Calculated properties

Compound  Space group  System  Theory  Remark  Defect formation energy [eV]
Hf2S3Se5Sn2  P3m1  neutral Hf self-interstitial, 36-atom supercell, referenced to the pure elements  HSE06+D3(BJ)  doubtful: it includes the strain energy of another functional's geometry  -2.82
Pt2S3Se  P3m1  neutral Cu interstitial, 36-atom supercell, referenced to the pure elements  PET-OMAD-S (machine-learned potential)  doubtful: it includes the strain energy of another functional's geometry  0.68
IrO6RhSr  P312  neutral H interstitial, 27-atom supercell, referenced to the pure elements  GGA-PBEsol  doubtful  -1.12
Sn2Ge3Se2Te3  R3m  neutral Se-on-Te antisite (next to 3 Ge), 40-atom cell, from the pure elements  LDA  doubtful: it includes the strain energy of another functional's geometry  -0.09
OSc3  P6322  neutral C interstitial, 24-atom supercell, O-rich conditions  r²SCAN  -  -1.47
CrMnV4  P4/mmm  neutral vanadium vacancy (next to 1 Cr, 4 Mn and 9 V), 24-atom supercell, referenced to the pure elements  mBEEF  doubtful: it includes the strain energy of another functional's geometry  3.97
In5Ti2Zr  I4/mmm  neutral Zr-on-In antisite defect (next to 6 In, 4 Ti and 2 Zr), 32-atom supercell, referenced to the pure elements  HSE  doubtful: it includes the strain energy of another functional's geometry  0.59
Cu2O8Sr5  I4/mmm  neutral Sr vacancy (site 2 of 2), 45-atom supercell, referenced to the pure elements  HSE  doubtful: it includes the strain energy of another functional's geometry  8.36
GeHInSr  P3m1  neutral In vacancy, 36-atom supercell, referenced to the pure elements  HSE  doubtful: it includes the strain energy of another functional's geometry  2.85
Lu2O7Si2  P21/c  neutral He interstitial, 44-atom supercell, referenced to the pure elements  mBEEF  doubtful: it includes the strain energy of another functional's geometry  0.83
Pd6ScTi  P4/mmm  neutral Pd vacancy (next to 8 Pd and 4 Ti), 32-atom supercell, referenced to the pure elements  HSE  doubtful: it includes the strain energy of another functional's geometry  2.16
scheelite-type O4VY  I41/a  neutral O self-interstitial, 24-atom supercell, referenced to the pure elements  LDA  doubtful: it includes the strain energy of another functional's geometry  1.10
B4FeNb  P6/mmm  neutral O interstitial, 24-atom supercell, referenced to the pure elements  LDA  doubtful: it includes the strain energy of another functional's geometry  2.76
Fe8Mn3Si5  Pm-3m  neutral Si vacancy (site 3 of 3), 32-atom supercell, referenced to the pure elements  HSE  doubtful: it includes the strain energy of another functional's geometry  0.77
Cu8PdSc3  P3m1  neutral Sc vacancy (next to 12 Cu, 3 Pd and 1 Sc), 36-atom supercell, referenced to the pure elements  GGA-PBEsol  -  3.54
CuInMn2Se4  I-42m  neutral O interstitial, 32-atom supercell, referenced to the pure elements  r²SCAN  doubtful: it includes the strain energy of another functional's geometry  0.60
Ag4Cu3  R3m  neutral Ag self-interstitial, 28-atom supercell, Ag-rich conditions  LDA  doubtful: it includes the strain energy of another functional's geometry  1.11
CrNb2Pt9  P4/mmm  neutral Pt vacancy (site 3 of 4), 24-atom supercell, referenced to the pure elements  MS0  doubtful: it includes the strain energy of another functional's geometry  2.34
HfZr3Zn8  P3m1  neutral Zr vacancy (next to 3 Hf, 12 Zn and 1 Zr), 36-atom cell, from the pure elements  MS0  doubtful: it includes the strain energy of another functional's geometry  1.86
PdZn2Zr2  P4/mbm  neutral Zr-on-Zn antisite defect, 30-atom supercell, referenced to the pure elements  GGA-PBEsol  -  1.25
Fe3Co2  I4/mmm  neutral Fe-on-Co antisite, 25-atom cell, Fe-rich  r²SCAN  -  -0.22
CoHfO8Sr4  Cmmm  neutral Sr vacancy (site 2 of 2), 28-atom supercell, referenced to the pure elements  r²SCAN+rVV10  doubtful: it includes the strain energy of another functional's geometry  8.75
Ag3Al5  P4mm  neutral Ag vacancy (site 3 of 3), 32-atom supercell, Al-rich conditions  PET-OMAD-S (machine-learned potential)  -  0.69
As5In8P3  R3m  neutral In vacancy (site 5 of 8), 48-atom supercell, referenced to the pure elements  GGA-PBEsol  doubtful  3.42